Calculated properties

Formula & Symmetry & Case & Theory & Remark & Axial component b of the ¹⁸¹Ta hyperfine tensor (A∥ = A$_{iso}$ + 2b) [MHz] \\
\hline
HZO & Pc & Sr$_\text{Hf}$-Ta$_\text{Hf}$ complex, polar orthorhombic phase, Hf and Zr in alternate (001) planes, charge -2, spin 1/2, about C1 symmetry, nucleus: Ta with 7 O at 2.02 to 2.33 Å, part of the defect and with the most spin & DD-PBE0 on HSE06 geometries & transition-metal guests' couplings missed their lab check; the orbital term is left out, and may be large; the isotropic part lacks core polarization & -74.8 \\
corundum (alumina) & - & Ta$_\text{Al}$ defect, charge 0, spin 1, about C3 symmetry, nucleus: Ta with 6 O at 2.04 to 2.12 Å, part of the defect and with the most spin & PBEsol on HSE06 geometries & transition-metal guests' couplings missed their lab check; the orbital term is left out, and may be large; the isotropic part lacks core polarization & -34.0 \\